First-principles data

Calculations on BaSr3Sn4O8 (space group P1) with GGA-PBEsol (remark: doubtful: the cell and its end members may not have kept one structure) yield an energy of mixing ΔE_mix (reference states: BaSnO₂ and SrSnO₂, both in space group P21/c) of 7.343 meV atom⁻¹.